Simulation summary

When PtCu8 in I4/mmm is calculated with PET-OMat-S (machine-learned potential), the lowest zone-center optical phonon frequency (negative if imaginary) is 113.2 cm-1. When C$_{18}$H$_{10}$Cl$_2$O$_2$Se$_2$ in P$\bar{1}$, #2 is calculated with MACE-MPA-0+D3(BJ) (machine-learned potential), the lowest zone-center optical phonon frequency (negative if imaginary) is 47.93 cm-1. When Cu$_2$Ag$_3$Sn in Cmmm, #65 is calculated with PET-OMAD-S (machine-learned potential) (remark: doubtful: it relaxed to a cell whose proportions differ from the given one's by over 8%), the lowest zone-center optical phonon frequency (negative if imaginary) is 78.56 cm-1. We ran PET-OMat-S (machine-learned potential) on stannite Cu$_2$MnGeSe$_4$ and found that its lowest zone-center optical phonon frequency (negative if imaginary) is 58.74 cm-1.